DFT results

Task: estimate the PET-OMAD-S (machine-learned potential) result for Sr₃CaAu₂Sb₂ (P4̄m2).
Answer: mean atomic volume 28.1 Å³/atom

Task: estimate the TM result for MnNi₇ (Fm3̄m) (-2.25% biaxial strain in the (001) plane).
Answer: density of states N(E) averaged over approximately EF ± 0.2 eV 1.036 states/eV per atom, spin polarization P close to the Fermi level -61.68 % and highest spin moment of any atom 3.282 μ_B

Q: What does PET-OMAD-S (machine-learned potential) give for B₂NP (I4̄2d)?
A: The mean atomic volume is 8.5 Å³/atom.

Task: estimate the GGA-PBEsol result for HZO (I4₁/a) (remark: without LO-TO splitting).
Answer: highest Γ-point phonon frequency 694 cm-1

Q: What does r²SCAN give for CaMgTe₂ (Cmcm)?
A: The lowest optical phonon frequency at Γ (imaginary shown as negative) is -64.96 cm-1.

Q: What does r²SCAN give for CsK2YNb2O8 (P-3m1) (remark: doubtful)?
A: The hole effective mass (harmonic mean over directions) is 3.914 m₀.

Q: What does WC give for La₆Al₂O (Fm3̄m) (-0.75% uniaxial strain along [110])?
A: The density of states N(E) averaged over approximately EF ± 0.2 eV is 1.048 states/eV per atom.

Q: What does r²SCAN give for NbVAu₂ (P4/mmm) (-1.5% biaxial strain in the (110) plane)?
A: The strain along the (110) plane normal is 1.886 %.